DFT results

Formula & Space group & Method & Remark & Formation energy per atom [eV per atom] & measured \\
\hline
PtNi$_{2}$I$_{9}$ & No. 143 & MACE-MPA-0 (machine-learned potential) & - & -0.2 & - \\
Cu6TaVTe8 & P-4m2 & HSE06 & doubtful: it includes the strain energy of another functional's geometry & -0.4 & - \\
TiCr2Te6 & C2/m & r2SCAN+rVV10 & doubtful: it includes the strain energy of another functional's geometry & -0.5 & - \\
Cd$_{4}$SeTe$_{2}$S & No. 6 & PET-OMAD-S (machine-learned potential) & - & -0.5 & - \\
VB$_{3}$ & No. 166 & r2SCAN & - & -0.5 & - \\
Al3In5O12 & Imm2 & r2SCAN & - & -2.2 & - \\
Sn$_{5}$InAg$_{3}$Au$_{3}$Pd$_{3}$ & No. 146 & PET-OMat-S (machine-learned potential) & - & -0.2 & - \\
Sc4RuZn & P4/mmm & HSE06 & doubtful: it includes the strain energy of another functional's geometry & -0.4 & - \\
Al$_{6}$NiCo$_{3}$W$_{6}$ & No. 174 & HSE06 & doubtful: it includes the strain energy of another functional's geometry & 0.2 & - \\
Hg$_{8}$Se$_{3}$STe$_{4}$ & No. 5 & r2SCAN & - & -0.2 & - \\
Ga$_{2}$Cu$_{4}$AuAgTe$_{8}$ & No. 44 & r2SCAN & - & -0.2 & - \\
VN & No. 109 & HSE06 & doubtful: it includes the strain energy of another functional's geometry & -1.3 & VN (Fm-3m): formation enthalpy = -217.1 kJ/mol, or -1.125 eV/atom (298.15 K) \\
Sc$_{16}$SeS & No. 189 & r2SCAN & - & -0.4 & - \\
CuZrGeAs & No. 129 & HSE06 & doubtful: it includes the strain energy of another functional's geometry & -0.7 & - \\
Ni$_{5}$Ta & No. 12 & PET-OMat-S (machine-learned potential) & - & -0.2 & - \\
Sr$_{4}$Te$_{3}$S & No. 221 & PBEsol+D3(BJ) & - & -1.8 & - \\